First-principles data

r2SCAN+rVV10 on rescaled rev-vdW-DF2 geometries run on inward hopping of P at the Si termination of C54-TiSi₂(111), axes a < b < c, 1.5 P atoms/nm², from its most stable site up to 2.15 Å deep to that 2.15 to 4.3 Å deep (remark: not checked against measurements; the clean surface is partly reconstructed; a host atom moved far off its site; metastable, as a structure with a displaced host atom lies over 1 eV lower; the saddle leads to a state with a displaced host atom; not the effective barrier, as the route passes a lower minimum that would trap the atom) finished: energy of the saddle point relative to the starting site, without zero-point energy = 1.13 eV
BEEF-vdW on rescaled rev-vdW-DF2 geometries run on F migration at Mo(100) (toward the bulk), 10.1 fluorine adatoms per square nanometer (8 per cell), all left on the surface but the most weakly bound, which moves from its best buried site no deeper than 2.15 Å to its best site 2.15 to 4.3 Å deep (remark: not checked against measurements; not the effective barrier, as the route passes a lower minimum that would trap the atom) finished: energy of the saddle point relative to the starting site, without zero-point energy = 1.37 eV